First-principles data

Calculations on the B_{Al}-S_{N} associate in w-aluminum nitride (q = -1) with r²SCAN yield a Bader charge of N (one atom 4.2 Å from the defect's centre) of -2.41 e, a Bader charge of Al (one atom 4.7 Å from the defect's centre) of 2.40 e, a Bader charge of N (one atom 5.0 Å from the defect's centre) of -2.39 e and a Bader charge of Al (one atom 5.8 Å from the defect's centre) of 2.40 e.

With r²SCAN on r²SCAN+rVV10 geometries, we obtain for an N atom (in NH2; bonded to 2 H, and to 2 Ga of the surface) of the adsorbed product of the step NH3 → NH2* + H* (NH3 dissociates at a bond to H) on bare GaN (101̄0) substrate (at a coverage of 1.01/nm²) (remark: the product may have lower forms) a Bader charge of N (ground state) of -1.35 e, a Bader charge of N (with the core hole, counting its charge) of -1.30 e and an adsorbate's gain of Bader electrons with the core hole (which overstates the charge transfer) of 0.40.

Calculations on a surface N atom (bonded to 2 Si, and to Sn of the adsorbate; 0.1 Å below the adsorbate-free surface's top heavy atom) beside intact adsorbed Sn(NMe2)4 on clean β-Si₃N₄(0001) surface (at a coverage of 0.67/nm²) with r²SCAN on r²SCAN+rVV10 geometries (remark: the surface is metastable, as it has a lower form) yield a Bader charge of N (ground state) of -2.06 e and a Bader charge of N (with the core hole, counting its charge) of -1.60 e.